| Crystal | Symmetry | System | Functional | E_ads^RPA(CO) [eV] |
|---|---|---|---|---|
| LaPd3S4 | Pm-3n | (100) surface, sites: 1 | RPA, on RPBE's structures | -2.22 |
| Pd3Th (0001) | R-3m | - | RPA, on RPBE's structures | -0.53 |